{"compound": "protolysis MoO2F2 + (CH3)2NNH2 → MoO2(CH3N(CH3)NH)F + HF (gas phase)", "method": "r²SCAN-D4//ωB97X-D3(BJ)", "remark": "the same calculation in ωB97M-V missed its lab check on activation energies; the saddle lies below the separated products", "enthalpy of activation at 298 K (singlet pathway, from separated reactants) [kJ/mol]": -10.4}
{"compound": "OH⁻ attack, with N(CH3)4⁺, on the Si-Si bond of Si(OH)-Si in water, at a corner site of a ten-atom Si cluster capped with H that models a Si(111) surface", "system": "with 3 extra waters treated explicitly, 1 mol L⁻¹ preassembled etchant, direct pathway involving no adduct", "method": "ωB97M-V/C-PCM//B3LYP-D4", "remark": "this method missed its lab check", "ΔGRC relative to isolated reactants (T = 25 °C) [kJ/mol]": -29.3, "free-energy barrier from the infinitely separated reactants to the first TS at 25 °C (Si–O bond formation, Si–Si bond rupture and H transfer) [kJ/mol]": 34.4, "ΔG(INT) relative to isolated reactants (bond cleaved, new group on central atom, T = 25 °C) [kJ/mol]": -16.9, "G_rel of the 2nd TS (H transfer, 25 °C, reference: reactants at infinite separation) [kJ/mol]": 1.7, "ΔG of the product complex vs. separated reactants (25 °C) [kJ/mol]": -101.8}
{"compound": "zinc-blende ZnSe", "space_group": "F-43m", "system": "Cu on Zn's site, in its lowest form at each charge", "method": "DD-r²SCAN", "remark": "not checked against measurements", "relaxation volume in charge state 0 [Å^3]": -3.2, "minimum dE_f/dε over defect orientations for biaxial tensile strain in the (001) plane, charge state 0 [meV/%]": -35, "(dE_f/dε_∥)_max over orientations, (001) biaxial strain, tension positive, q = 0 [meV/%]": 34, "rate of change of the formation energy with uniaxial-stress tensile strain along [110], q = 0, lowest value over orientations [meV/%]": -18, "maximum ∂E_form/∂ε over orientations, uniaxial tension along [110] with lateral relaxation, charge state 0 [meV/%]": 17}
{"compound": "Al(C2H5)(hfac) adsorbed on Al/Cu-terminated η2-CuAl(001) (axes b < c < a)", "system": "hfac: hexafluoroacetylacetonate", "method": "r²SCAN+rVV10//rev-vdW-DF2", "remark": "the same calculation in rev-vdW-DF2 missed its lab check", "formation energy referenced to solid Al and gas-phase CH4, H2O, HF and H2 [eV]": 7.15}
{"compound": "amorphous In-Ga-Zn-O (In:Ga:Zn = 1:2:1)", "system": "O atom (bonded to 2 Ga and 1 Zn; 3.31 Å from the defect) at an O vacancy (charge 0; the missing O was bonded to 1 In and 2 Ga; nearest metals Ga at 1.4 Å, Ga at 1.5 Å, In at 3.3 Å, In at 3.4 Å and Ga at 3.5 Å)", "method": "r²SCAN", "remark": "not checked against measurements; a learned potential made the glass; includes a lasting rearrangement of the glass; with the core hole its sign may differ", "initial-state O 1s binding energy relative to the average for oxygen in the defect-free film [eV]": 0.11, "O 1s BE shift (initial state only, same atom, defective minus pristine) [eV]": 0.03}
{"compound": "amorphous In-Ga-Zn-O (In:Ga:Zn = 5:1:6)", "system": "In atom (with a share of the trapped electrons; neighbours O at 2.10, 2.14 and 2.22 Å; nearest metal In at 2.98 Å; 3.08 Å from the defect) at interstitial H (charge -1; as a hydroxyl; nearest metals In at 2.6 Å, In at 2.6 Å, In at 2.6 Å, Ga at 2.7 Å and Zn at 2.9 Å)", "method": "r²SCAN", "remark": "such values missed their lab check, which had only other elements; a learned potential made the glass; it may ionize in a larger cell; metals trap two of the electrons, and in HSE06 such forms are almost never as stable as charge +1; includes a lasting rearrangement of the glass; the sign means little, as η is near 1", "C_Q(¹¹⁵In) [MHz]": 225, "quadrupole asymmetry parameter η": 0.80}
{"compound": "OH-covered monoclinic HfO2(-111) (2.3 terminal OH nm⁻², 2.3 bridging OH nm⁻²)", "system": "band of the antisymmetric deformation of CH3 bonded to C (4 modes per cell) at the reacting site after the step O-H* + AlEt3 → O-AlEt2* + C2H6, 1.3 nm² supercell", "method": "r²SCAN+rVV10", "remark": "such values missed their lab check in r2SCAN+rVV10; the product may have lower forms", "position of the band's lowest-lying mode in the harmonic approximation [1/cm]": 1464, "position of the band's highest-lying mode in the harmonic approximation [1/cm]": 1499}
{"compound": "amorphous Ga2O3", "system": "non-defective", "method": "HSE06 on r²SCAN geometries", "remark": "such values missed their lab check; a learned potential made the glass", "mean size of the quadrupole coupling C_Q of ⁷¹Ga, highest of 8 quenched samples [MHz]": 17.8, "1σ of the mean absolute ⁷¹Ga C_Q over 8 quenched samples [MHz]": 0.5}
{"compound": "clean (-111) face of ZrO2 in the monoclinic phase", "system": "surface Zr atom (bonded to 6 O, and to S of the adsorbate; 1.3 Å below the adsorbate-free surface's top heavy atom) beside reacted BuSH (split into C4H9S (on Zr) and H (on O)), 0.75 nm⁻² coverage", "method": "r²SCAN+rVV10", "remark": "other products may be lower", "minimum Zr–O bond length [Å]": 2.07, "largest bonded Zr–O distance [Å]": 2.27, "zirconium–sulfur bond distance to the adsorbate [Å]": 2.61}
{"compound": "α-niobium dioxide", "system": "fluorine on the oxygen site, 16f site, 3-fold Nb coordination, ⟨d⟩ = 2.08 Å", "method": "DD-RSH-CAM", "remark": "a lower state may be missing; a further charge may be stable; this method missed its lab check", "max. stable charge state q [e]": 1, "lower end of the stable charge-state range [e]": 0.00}
{"compound": "In-Zn-O in the amorphous phase (In:Zn at. ratio 1:3)", "system": "O atom (bonded to 1 In and 3 Zn; 3.77 Å from the defect) at an O vacancy (charge +2; the missing O was bonded to 4 Zn; nearest metals Zn at 1.8 Å, Zn at 1.9 Å, Zn at 2.0 Å, Zn at 2.1 Å and Zn at 3.0 Å)", "method": "LAK on r²SCAN geometries", "remark": "such values missed their lab check; a learned potential made the glass", "¹⁷O quadrupolar coupling constant C_Q [MHz]": -2.48}
{"compound": "wurtzite GaN", "space_group": "P63mc", "system": "Mn on Ga's site next to a vacancy of Ga, charge +1, spin 2, about C1 symmetry, nucleus: Ga with 4 N at 1.93 to 1.95 Å, 5.17 Å from the atom with the most spin", "method": "r²SCAN on HSE06 geometries", "remark": "a state with opposed spins is lower; the ground state is unsure", "e²qQ/h for ⁶⁹Ga [MHz]": 9.10, "Voronoi atomic spin population ρ [electrons]": -0.005}